DFT results

Formula, Symmetry, Case, Theory, Remark, Result
Cs3ScICl5, C2/c, -, r2SCAN+rVV10, -, ΔHf -2.3 eV/atom
Rh grown at 3 ML/s on Rh(100) held at 640 K, -, -, VASP (PBE), -, on-terrace diffusion activation energy Ea 0.800 eV; step-down barrier E_down 1.03 eV; log10(island count per cm2) 12.53; bare seed fraction at 1 ML 28.7 %; fraction of atoms incorporated into the seed layer by exchange 0.0 %
(001) KN2Ta surface, "P4/nmm, no. 129", -, r2SCAN+rVV10, -, surface formation energy 0.3 J m-2
Li2PbZrF8, I-4, -, r2SCAN, -, magnetic moment per atom 0.0 μB per atom
TiRe4OsN2, P-6m2, (10-13) surface, r2SCAN, -, surface formation energy 3.4 J m-2
"ZnTe with Li impurities at 10^19.5 cm⁻³, grown at 1000 °C under conditions corresponding to 1 on a scale from anion-poor (0) to anion-rich (1)", -, -, HSE (33% exact exchange), -, acceptor binding energy 0.0447 eV
"crystal of MoS2 with niobium doping of 10^20.65 per cm³, thermally annealed at 600 °C following 600 °C growth at anion share 0.6 under hydrogen at 10^−3.5 bar", -, -, our DFT code (r2SCAN), "hydrogen from H2 or its compound with the anion, whichever gives it the lower chemical potential; an upper limit", log₁₀(compensating charge density/cm⁻³) 12
Be2CuFO2, "R-3m, no. 166", -, r2SCAN, -, magnetic moment per atom 0.0 μB per atom